{"compound": "AlN(0001), with NH2 on three in four of the top Al atoms and NH3 on the rest, carrying the product of Ru(tmm)(CO)3 → Ru(tmm)(CO)2* + CO", "system": "reaction Ru(tmm)(CO)2* + H2 → RuH(CO)2(tmm·H)* (and then RuC6H8O2 leaves to the gas), 1.00 nm² cell", "method": "optB88-vdW//r2SCAN+rVV10", "remark": "not checked against measurements; the polar slab has an unscreened field; the precursor's own reaction is doubtful", "reaction energy (from the separated reactants to the adsorbed products, with the surface annealed) [eV]": -0.54, "reaction energy (from the separated reactants to the separated products, with the surface annealed) [eV]": 0.19, "desorption energy of the gaseous product [eV]": 0.73}
{"compound": "alpha-Al2O3", "space_group": "R-3c", "system": "C on Al's site, neutral, 1 unpaired electron, C relaxed off the site, 1e20 defects/cm³", "method": "HSE06 (partly with r2SCAN force constants) + T-matrix and Boltzmann transport", "remark": "the same calculation in r2SCAN missed its lab check; leaves out scattering by the defect's spin or reorientation", "lattice thermal conductivity at 300 K (perpendicular to c) [W/(m K)]": 31.0, "lattice thermal conductivity at 300 K (along c) [W/(m K)]": 31.8}
{"compound": "the aqueous conversion of [As(HPO4)(OH)4]⁻ (trigonal bipyramidal, singlet, ligand bound by 1 phosphoryl O, protonated at phosphoryl O) to [AsO(HPO4)(OH)2]⁻ (tetrahedral, singlet, ligand bound by 1 phosphoryl O, protonated at phosphoryl O)", "system": "balanced by liquid water; ligand, in any protonation state: phosphate", "method": "ωB97M-V/SMD//B3LYP-D4 with 12 explicit outer waters and a learned potential's vibrations", "remark": "not checked against measurements; unsure by about 10 kJ/mol", "standard Gibbs energy change at 25 °C [kJ/mol]": 1.0}
{"compound": "cubic NTi", "space_group": "Fm-3m, #225", "system": "compressive loading in the [100] direction, uniaxial stress state", "method": "DFT-r2SCAN", "remark": "past the first instability in r2SCAN", "distance between the Ti-N neighbours that the load stretches most (at 26% compressive strain) [Å]": 2.308, "distance between the Ti-N neighbours that the load stretches most (at 28% compressive strain) [Å]": 2.353, "distance between the Ti-N neighbours that the load stretches most (at 30% compressive strain) [Å]": 2.423}
{"compound": "near-interface V_N, Si3N4 on the polar faces of GaN", "system": "3.9 Å into the GaN from interface 1, the Ga face, (0001), of GaN against Si3N4, total charge +1, reaction: the N vacancy + H2 → 2 H on its cations", "method": "DFT-r2SCAN", "remark": "one path at one site in one model; not checked against measurements", "forward barrier [eV]": 0.12, "reverse barrier [eV]": 2.15, "reaction energy (final less initial state) [eV]": -2.02}
{"compound": "bare Ru(0001)", "system": "reaction Hf(NEtMe)4 → Hf(NEtMe)3* + NEtMe* (Hf(NEtMe)4 = tetrakis(ethylmethylamido)hafnium) at a full inhibitor layer of acetic acid (bound by AcOH → C2H3O2* + ½ H2; 7.6 per nm²), 1.57 nm² cell", "method": "rev-vdW-DF2//r2SCAN+rVV10", "remark": "not checked against measurements; a surface atom is drawn up, over an unknown barrier; from a constrained structure, not a true saddle; its electronic state is in doubt", "transition-state energy (relative to the separated reactants) [eV]": 5.83, "activation barrier (from the adsorbed state) [eV]": 6.42, "shift of the transition-state energy by the inhibitor (inhibited less uninhibited surface, each at its best site) [eV]": 8.15}
{"compound": "gaseous RuH(PF3)4", "system": "name: hydridotetrakis(trifluorophosphine)ruthenium", "method": "ωB97M-V//ωB97X-D3(BJ)", "Ru 4d share of the orbital emptied by vertical ionization [%]": 39, "P 3p share of the orbital emptied by vertical ionization [%]": 24, "P 3s share of the orbital emptied by vertical ionization [%]": 14, "F 2p share of the orbital emptied by vertical ionization [%]": 9, "share of the orbital emptied by vertical ionization that lies outside the free atoms' occupied shells [%]": 9, "root-mean-square radius of the orbital emptied by vertical ionization [Å]": 1.8}
{"compound": "(101)-oriented alpha-cristobalite SiO2 with 4.9 Q3 Si-OH surface sites per nm²", "system": "band of the O-C stretch of CH3 bonded to O (mixed with the Hf-O stretch of O bonded to C and Hf; the highest in wavenumber of 3 such; one mode per cell) at the reacting site after the step O-H* + Hf(OMe)4 → O-Hf(OMe)3* + MeOH, 1.6 nm² supercell", "method": "r2SCAN+rVV10", "remark": "not checked against measurements; the product may have lower forms", "infrared intensity (per cell, field normal to the surface) [km/mol]": 170}